Calculated properties

* ZnTe (F-43m), C on Zn's site, neutral, 1e20 defects/cm³: HSE06 (partly with r²SCAN force constants) + T-matrix and Boltzmann transport (remark: the same calculation in r2SCAN missed its lab check; from a small supercell, whose images affect the defect strongly) lattice thermal conductivity κ$_L$ at 300 K for a boundary mean free path of 20 nm 2.33 W m⁻¹ K⁻¹, lattice thermal conductivity κ$_L$ at 300 K for a boundary mean free path of 100 nm 4.28 W m⁻¹ K⁻¹, lattice thermal conductivity κ$_L$ at 300 K for a boundary mean free path of 1000 nm 7.17 W m⁻¹ K⁻¹
* gaseous BCl(NEt2), name: chloro(diethylamido)boron: binary-encounter-Bethe (BEB) theory on G0W0 levels//ωB97X-D3(BJ) (remark: not checked against measurements) electron energy at the peak of the ionisation cross section 72 eV
* zincblende GaAs (#216), Cl-for-As substitution ($\mathrm{Cl_{As}}$), overall spin moment 1 μB when the defect charge is +1, 0 μB when it is 0: DD-r²SCAN (remark: one charge is never the lowest (negative U)) (+1/0) level relative to the valence band maximum 0.97 eV, (+1/0) level's depth below the conduction band minimum 0.38 eV
* initially bare Au(100), after adsorbing 11.9 H per nm², removal of one surface atom as Au(g), 1.34 nm² cell: RPBE//r²SCAN+rVV10 (remark: not checked against measurements; an upper bound) lowest-energy removal cost among the sites examined, any ligands taken off the surface 2.82 eV
* Y-doped, O-deficient tetragonal Hf$_{0.5}$Zr$_{0.5}$O$_2$ (P42/nmc) with Y on 12.5% of cation sites and compensating vacancies on 3.12% of O sites, lattice-matched to the polar phase's (111) plane under 0% biaxial strain, own minimum-energy orientation, cation disorder from a single Hf$_{14}$Zr$_{14}$Y$_4$O$_{62}$ SQS: r²SCAN+rVV10 (remark: this method missed its lab check; the tetragonal cell is distorted, and is tetragonal only on average) total energy relative to the ferroelectric orthorhombic (Pca2_1) film -21.2 meV per formula unit
* H-terminated Si(100)-(2×1) (one H per dimer atom), etch step H2O2(g) → H2O (near the surface, with no covalent bond to it) + O (on the site's neighbour Si and a further Si), with the surface's Si-Si parted (the first reaction of H2O2 near the Si-Si back bond of (*Si)2(*SiH)SiH; biaxially strained by -2%), periodic slab with a lateral area of 1.14 nm²: HSE06-D3(BJ)//r²SCAN+rVV10 (remark: not checked against measurements; a structure isn't fully relaxed) reaction energy from separated reactants to product -2.08 eV
* Si-doped Σ13 (431)[-111] symmetric tilt GB in fcc Cu, replacing Cu, 1.02 solute atoms per nm²: LAK + Landauer transport (remark: the same calculation in r2SCAN missed its lab check on pure metals' clean boundaries; may not be converged) solute-induced increase in specific grain boundary resistance 0.033 fΩ m², specific resistance (resistance × area) 0.180 fΩ m², ⟨R⟩, average electron reflection probability 17.2 %, Landauer conductance divided by cross-sectional area 0.9561 ×10¹⁵ S/m²
* Ga- and V-codoped o-ZrO$_2$ (Pca2₁), Ga at 3.12% and V at 3.12% of the cation sublattice, no applied stress, one quasirandom Zr$_{30}$GaVO$_{64}$ supercell, single-domain homogeneous reversal by way of the T phase (P4_2/nmc): HSE06 on r²SCAN+rVV10 geometries (remark: not checked against measurements) transition-state energy for polarization switching, relative to the initial polar state 16.6 meV per formula unit